First-principles data

Crystal	Space group	Functional	Remark	E_f [eV atom⁻¹]	measured
GaAgTe2	No. 46	PET-OMAD-S (machine-learned potential)	-	-0.16	GaAgTe2 (I-42d): formation enthalpy -119.6 kJ/mol (298 K, EMF)
AlBiO3	No. 167	DFT (PBEsol)	-	-2.19	-
Ga2Nb5C3	No. 166	DFT (PBEsol)	-	-0.64	-
Ti5Co4Cu	P4/mmm	DFT (PBEsol)	-	-0.34	-
Fe3Ni4	R3	HSE06 hybrid DFT	doubtful: it includes the strain energy of another functional's geometry	-0.11	-
NiPt2Zr3Si3	No. 44	r2SCAN meta-GGA	-	-1.05	-
Ti2W2C3	R-3m	optB88-vdW	doubtful: it includes the strain energy of another functional's geometry	-0.40	-
LaB2C	R-3m	DFT (PBEsol)	-	-0.46	-
Zn5Cd2Se7	No. 160	MACE-MPA-0 (machine-learned potential)	-	-0.68	-
Pt4Se7Te	P3m1	optB88-vdW	doubtful: it includes the strain energy of another functional's geometry	-0.32	-
Pt5Ta	No. 189	SCAN	doubtful: it includes the strain energy of another functional's geometry	-0.53	-
BiAu2TlCl6	No. 148	HSE06 hybrid DFT	doubtful: it relaxed to a cell whose proportions differ from the given one's by over 8%	-0.64	-
LaVNO	P4/mmm	DFT (PBEsol)	-	-1.35	-
HfTiCN	No. 123	optB88-vdW	-	-1.64	-
ordered Ba0.5Sr0.5Sc2O4	No. 216	SevenNet-0 (machine-learned potential)	-	-3.28	-
ordered Cd0.5Hg0.5Se0.75Te0.25	No. 160	OFR2	doubtful: it includes the strain energy of another functional's geometry	-0.41	-